crystal; case; method; remark; O 1s BE shift (initial state only) vs. mean O BE of the defect-free film [eV]; initial-state contribution to the O 1s binding energy shift, referenced to the same atom with no defect present [eV]
amorphous InGaZnO4 of low density (5.53 g/cm³); "O atom (bonded to 3 In; 3.33 Å from the defect) at interstitial H (charge +1; as a hydroxyl; nearest metals Ga at 2.3 Å, Ga at 2.3 Å, Zn at 2.5 Å, In at 2.9 Å and In at 3.0 Å)"; r2SCAN; "not checked against measurements; a learned potential made the glass; includes a lasting rearrangement of the glass; without the cell's charged background, about 0.2 eV higher per unit of positive charge; with the core hole its sign may differ"; -0.38; 0.19